DFT results

spinel cobalt rhodium oxide (+1% (001) biaxial strain) was studied in r2SCAN, where its conduction-band effective mass equals 0.55 m₀.

Within PET-MAD-S 1.6 (machine-learned potential), Ge2BiSbTe5 (Cm, No. 8) (+1.6% equibiaxial strain in (001), other strain components zero) is found to have a strain energy per atom of 3.855 meV atom⁻¹ and a ⟨σ∥⟩ (tension positive) of 1.155 GPa.